compound  case  functional  remark  result
amorphous In-Zn oxide (In:Zn = 1:5)  Zn atom (bonded to 4 O; 3.39 Å from the defect) at an O vacancy holding one H (charge +1; as H on metal; the missing O was bonded to 2 In and 2 Zn; nearest metals Zn at 2.0 Å, Zn at 2.0 Å, In at 2.2 Å, In at 2.9 Å and Zn at 3.2 Å)  HSE06 on r2SCAN geometries  such values missed their lab check; a learned potential made the glass  C_Q (e²qQ/h) of ⁶⁷Zn 20.9 MHz
amorphous In-Zn oxide (In:Zn = 1:2)  Zn atom (bonded to 4 O; 2.38 Å from the defect) at an O vacancy (charge 0; the missing O was bonded to 4 Zn; nearest metals Zn at 1.6 Å, Zn at 1.7 Å, Zn at 1.8 Å, Zn at 2.4 Å and Zn at 3.4 Å)  r2SCAN  such values missed their lab check; a learned potential made the glass  C_Q (e²qQ/h) of ⁶⁷Zn -18.8 MHz; quadrupolar asymmetry 0.69
amorphous GaZnO_x (Ga/Zn = 1/5)  Zn atom (bonded to 4 O at 1.94 to 2.08 Å), defect-free quenched configuration #3  r2SCAN  such values missed their lab check; a learned potential made the glass  C_Q (e²qQ/h) of ⁶⁷Zn -19.5 MHz; quadrupolar asymmetry 0.80
amorphous GaZnO_x (Ga/Zn = 1/2)  Zn atom (bonded to 4 O; 3.64 Å from the defect) at an O vacancy (charge 0; the missing O was bonded to 1 Ga and 2 Zn; nearest metals Zn at 1.3 Å, Ga at 1.6 Å, Zn at 2.2 Å, Zn at 3.4 Å and Ga at 3.4 Å)  HSE06 on r2SCAN geometries  such values missed their lab check; a learned potential made the glass; the sign means little, as η is near 1  C_Q (e²qQ/h) of ⁶⁷Zn 18.2 MHz
amorphous Ga-Zn oxide (Ga:Zn = 2:1)  Zn atom (bonded to 6 O; 3.60 Å from the defect) at interstitial H (charge -1; as H on metal; nearest metals Ga at 1.5 Å, Zn at 2.4 Å, Ga at 2.5 Å, Ga at 2.9 Å and Ga at 3.3 Å)  r2SCAN  such values missed their lab check; a learned potential made the glass; usually not the lowest form at this charge  C_Q (e²qQ/h) of ⁶⁷Zn -23.8 MHz; quadrupolar asymmetry 0.19
a-In–Ga–Zn–O with cation ratio In:Ga:Zn = 2:1:3  Zn atom (bonded to 4 O; 2.57 Å from the defect) at interstitial H (charge -1; as a hydroxyl; nearest metals Zn at 2.5 Å, Zn at 2.6 Å, In at 2.8 Å, Ga at 3.0 Å and In at 3.2 Å)  r2SCAN  such values missed their lab check; a learned potential made the glass; it may ionize in a larger cell; metals trap two of the electrons, and in HSE06 such forms are almost never as stable as charge +1; includes a lasting rearrangement of the glass; the sign means little, as η is near 1  C_Q (e²qQ/h) of ⁶⁷Zn -22.5 MHz; quadrupolar asymmetry 0.93
a-In–Ga–Zn–O with cation ratio In:Ga:Zn = 1:3:6  Zn atom (bonded to 4 O and 1 H; to 4 O without the defect; 2.02 Å from the defect) at an O vacancy holding one H (charge -1; as H on metal; the missing O was bonded to 1 Ga and 3 Zn; nearest metals Ga at 1.8 Å, Zn at 2.0 Å, Zn at 2.0 Å, Zn at 2.6 Å and In at 3.3 Å)  HSE06 on r2SCAN geometries  such values missed their lab check; a learned potential made the glass; it may ionize in a larger cell; metals trap two of the electrons, and in HSE06 such forms are almost never as stable as charge +1  C_Q (e²qQ/h) of ⁶⁷Zn 38.0 MHz
amorphous GaZnO_x (Ga/Zn = 1/1)  Zn atom (with a share of the trapped electrons; neighbours O at 1.94, 1.94 and 2.03 Å; nearest metal Ga at 2.36 Å; 5.75 Å from the defect) at interstitial H (charge -1; as a hydroxyl; nearest metals Ga at 2.4 Å, Zn at 2.5 Å, Zn at 2.5 Å, Ga at 2.8 Å and Ga at 3.0 Å)  r2SCAN  such values missed their lab check; a learned potential made the glass; metals trap two of the electrons  C_Q (e²qQ/h) of ⁶⁷Zn 15.9 MHz; quadrupolar asymmetry 0.51
amorphous InZnO_x (In/Zn = 1/3)  Zn atom (bonded to 4 O; 3.63 Å from the defect) at an O vacancy holding one H (charge -1; as H on metal; the missing O was bonded to 1 In and 3 Zn; nearest metals In at 1.7 Å, Zn at 1.9 Å, Zn at 2.0 Å, Zn at 2.2 Å and Zn at 3.1 Å)  LAK on r2SCAN geometries  such values missed their lab check; a learned potential made the glass; it may ionize in a larger cell; metals trap two of the electrons, and in HSE06 such forms are almost never as stable as charge +1; the sign means little, as η is near 1  C_Q (e²qQ/h) of ⁶⁷Zn 20.5 MHz
amorphous-phase InGaZnO4  Zn atom (with a share of the trapped electrons; neighbours O at 1.94, 1.99 and 1.99 Å; nearest metal In at 2.58 Å; 2.2 Å from the defect) at an O vacancy with one H 2.7 Å away (charge -1; as H on metal; the missing O was bonded to 1 In and 3 Zn; the metals nearest to the vacant site are In at 1.4 Å, Zn at 2.2 Å, Zn at 2.4 Å, Zn at 3.0 Å and In at 3.2 Å)  HSE06 on r2SCAN geometries  such values missed their lab check; a learned potential made the glass; metals trap two of the electrons, and in HSE06 such forms are almost never as stable as charge +1; includes a lasting rearrangement of the glass  C_Q (e²qQ/h) of ⁶⁷Zn 11.5 MHz; quadrupolar asymmetry 0.40
amorphous In-Ga-Zn oxide (In:Ga:Zn = 5:1:6)  Zn atom (bonded to 4 O; 3.83 Å from the defect) at interstitial H (charge +1; as a hydroxyl; nearest metals Zn at 2.4 Å, Ga at 2.6 Å, Zn at 2.6 Å, Zn at 2.7 Å and In at 2.8 Å)  LAK on r2SCAN geometries  such values missed their lab check; a learned potential made the glass  C_Q (e²qQ/h) of ⁶⁷Zn 10.0 MHz